Calculated properties

r²SCAN + spin-orbit coupling gives Ti$_{4}$FeIr (P4/mmm, tetragonal) a m$_{orb}$(Fe) for M ∥ c of 0.017 Bohr magnetons and a μ$_{orb}$ of Fe (spins ∥ a) of 0.014 Bohr magnetons.
r2SCAN meta-GGA gives PdAu$_{2}$Bi (P4/mmm, tetragonal) an electric field gradient V$_{zz}$ at Au of -14.7 ×10²¹ V/m² and an electric field gradient asymmetry η at the gold nucleus of 0.00.
r²SCAN + spin-orbit coupling gives TiFeAs (P4/nmm) a magneto-crystalline anisotropy energy density K$_{MCA}$ of -1.20 MJ/m³ and a magnetocrystalline energy of -0.32 meV per magnetic atom.
r²SCAN + spin-orbit coupling predicts that Zr$_{5}$Fe$_{4}$Au (P4/mmm, tetragonal) has a magneto-crystalline anisotropy energy density K$_{MCA}$ of 0.61 MJ/m³ and a magnetocrystalline energy of 0.17 meV per magnetic atom.
r²SCAN+U predicts that Eu3Au2 (R-3) has a Curie temperature of 162 K, a magnetic transition temperature from mean-field theory (MFT) of 189 K, a Weiss temperature of 186 K, a magnon band width of 20 meV, a spin-wave stiffness coefficient of 79 meV Å² and an exchange stiffness parameter of 4.8 pJ/m.
r²SCAN+rVV10 with HSE06 band edges predicts that a substitutional P impurity at the N site (PN) in C$_{18}$H$_{18}$Br$_{2}$N$_{2}$ (P2$_{1}$/c, monoclinic) (atomic chemical potentials pinned by the products of host decomposition) (remark: Its formation energy is below zero at every Fermi level, so either the crystal takes up this defect in bulk, or a competing phase that would limit it isn't listed) has an E$_{form}$ (E$_{F}$ at midgap) of -0.15 eV.
r²SCAN+rVV10 predicts that Hg$_{4}$PaI$_{5}$ (I4/m, tetragonal) has an electric field gradient V$_{zz}$ at Hg of -6.44 ×10²¹ V/m², an electric field gradient asymmetry η at the mercury nucleus of 0.44, an unsigned quadrupole coupling constant (QCC) of Hg of 60.3 MHz and a maximum mercury nuclear quadrupole resonance (NQR) frequency of 31.1 MHz.
r2SCAN meta-GGA predicts that Sr$_{3}$Ta$_{4}$O$_{12}$ (Im-3, cubic) has a L* (CIELAB colour) of 22, a CIELAB a* of 49, a b* coordinate in CIELAB colour space of -7 and a chroma C* of 50.
r²SCAN+U gives Ca$_{3}$Cr$_{2}$Si$_{3}$O$_{12}$ garnet (at T = 300 K) a cubic anharmonicity of the forces at classical thermal amplitudes as a percentage of the harmonic term of 13, a four-phonon percentage of the total scattering rate of heat-carrying phonons of 4 and a percentage contribution of tunneling to thermal conductivity of 11.
r²SCAN + spin-orbit coupling gives ScTi$_{3}$Fe$_{8}$ (R3m, rhombohedral) a magneto-crystalline anisotropy energy density K$_{MCA}$ of -0.0079 MJ/m³ and a magnetocrystalline energy of -0.0009 meV per magnetic atom.
r2SCAN meta-GGA gives VP$_{4}$ (C2/c, monoclinic) a stiffness coefficient c$_{44}$ of 23.8 GPa and a stiffness coefficient c$_{25}$ of -4.5 GPa.
r²SCAN with HSE06 band edges predicts that Fe on Mg's site in wolframite-type MgWO4 (P2/c) (in the growth that favours it most) (remark: further charges may be stable) has a defect formation energy at the valence band maximum (q = 0) of -0.02 eV.
r2SCAN meta-GGA gives Sc6Sn2N (Fm-3m) an A^U of 1.5.
r²SCAN+rVV10 predicts that NiSi$_{2}$ (110) (Fm-3m) grown on SrBi$_{2}$Ta$_{2}$O$_{9}$ (100) (Cmc2$_{1}$) has an interface dipole potential of 1.80 eV.
r2SCAN meta-GGA gives Rh$_{2}$(SO$_{4}$)$_{3}$ (R-3, rhombohedral) (at T = 600 K) a frequency at 90% cumulative lattice thermal conductivity of 201 cm^-1.
r²SCAN+rVV10 predicts that C$_{4}$H$_{4}$Li$_{2}$O$_{6}$ (C222$_{1}$, orthorhombic) has a Li a-axis RMS displacement at 298 K of 0.134 angstrom, an RMS atomic displacement (Li, b axis, 298 K) of 0.130 angstrom, a square root of the c-axis mean-square displacement (MSD) of Li at 298 K of 0.143 angstrom, a H a-axis RMS displacement at 298 K of 0.155 angstrom, an RMS atomic displacement (H, b axis, 298 K) of 0.175 angstrom and a square root of the c-axis mean-square displacement (MSD) of H at 298 K of 0.181 angstrom.
r2SCAN meta-GGA gives the 197Au Mössbauer spectrum of YNiAuSi$_{2}$ (I-4m2, tetragonal) a quadrupole splitting (QS) at the Au site of -0.29 mm/s, an electric field gradient V$_{zz}$ at Au of -2.75 ×10²¹ V/m² and an electric field gradient asymmetry η at the gold nucleus of 0.00.
r2SCAN meta-GGA gives Sr$_{5}$Pd$_{3}$ (I4/mcm, tetragonal) an electron population outside the atomic regions per formula unit of 0.06.
r²SCAN with HSE06 band edges gives a substitutional Nb impurity at the Zr site (NbZr) in Sr$_{2}$ZrO$_{4}$ (Pbam, orthorhombic) a donor level (+/0) above E$_{v}$ of 4.05 eV and a donor ionization energy (+/0) of 1.06 eV.
r2SCAN meta-GGA predicts that VRh4Pt4 (I4/mmm) has an electric field gradient V$_{zz}$ at Pt of -2.14 ×10²¹ V/m² and an electric field gradient asymmetry η at the platinum nucleus of 0.03.
r²SCAN with HSE06 band edges predicts that interstitial V in wolframite-type InVO4 (P2/c) (remark: further charges may be stable) has a classical barrier ΔE$_{b}$ for non-radiative hole capture in the +4 charge state of 0.31 eV and a photoluminescence peak energy for radiative recombination of a valence-band hole with the defect in charge state +4 of 1.04 eV.
r2SCAN meta-GGA gives BaLaBiCuO5 (P4mm) a min. magnon speed of 7.3 km/s.
r²SCAN+rVV10 gives TaP (001) (I4$_{1}$md) grown on SrO (100) (Fm-3m) a minimum interfacial distance of 3.12 angstrom and an interface dipole potential of 1.04 eV.
r2SCAN meta-GGA predicts that Hf$_{3}$Cu$_{2}$Au (P4mm, tetragonal) has a Weiss temperature of 62 K.
r2SCAN meta-GGA gives Ca$_{2}$La$_{3}$Mg$_{2}$ (Cmmm, orthorhombic) a worst-axis resistivity scaling figure of merit ρ$_{0}$ × λ of 39.5 ×10⁻¹⁶ Ω m².
r2SCAN meta-GGA gives NiIrZn$_{2}$ (P4/mmm, tetragonal) a first (lowest) plasmon energy of 14.22 eV.
r2SCAN meta-GGA predicts that NiRu$_{2}$Pt (Pmm2, orthorhombic) has an electric field gradient V$_{zz}$ at Pt of -5.27 ×10²¹ V/m² and an electric field gradient asymmetry η at the platinum nucleus of 0.42.
r²SCAN with HSE06 band edges gives a substitutional Mg impurity at the Ga site (MgGa) in SrGa$_{2}$O$_{4}$ (P2$_{1}$/c, monoclinic) (4e site, x = 0.3, y = 0.59, z = 0.89, in the growth limit that most favours the defect) (remark: further charges may be stable) an E$_{form}$ (E$_{F}$ at midgap) of 1.19 eV.
r²SCAN + spin-orbit coupling predicts that norrishite (KLiMn$_{2}$Si$_{4}$O$_{12}$) has a manganese orbital moment m$_{orb}$ for the [1 0 −0.96] spin direction of -0.001 Bohr magnetons.
HSE06 + spin-orbit coupling gives holes in Cd5Te4S (R3m) a maximum power factor per unit relaxation time (PF/τ) at 300 K of 3.0 ×10¹⁰ W/(m K² s), a maximum power factor per unit relaxation time (PF/τ) at 600 K of 9.4 ×10¹⁰ W/(m K² s) and a maximum power factor per unit relaxation time (PF/τ) at 900 K of 18 ×10¹⁰ W/(m K² s).
r²SCAN + spin-orbit coupling gives La$_{2}$Co$_{4}$Ge$_{3}$P (P4mm, tetragonal) a m$_{orb}$(P) for M ∥ c of 0.002 Bohr magnetons and a μ$_{orb}$ of P (spins ∥ a) of 0.001 Bohr magnetons.
r²SCAN with HSE06 band edges predicts that a Sn-on-Cd antisite defect (SnCd) in CdSnF$_{6}$ (R-3, rhombohedral) (under the most favorable growth conditions for the defect) (remark: further charges may be stable) has a defect formation energy at the valence band maximum (q = 0) of 0.28 eV.